Calculated properties

| compound | case | method | remark | change in the anion's energy on relaxing from the neutral's geometry [eV] |
|---|---|---|---|---|
| gaseous FeCl(CO)3 | name: tricarbonylchloroiron | ωB97M-V//ωB97X-D3(BJ) | a ground state's spin is unsure; spin-contaminated | -1.20 |
| gaseous MoMe3 | name: trimethylmolybdenum | ωB97M-V//ωB97X-D3(BJ) | a ground state's spin is unsure; spin-contaminated | -0.12 |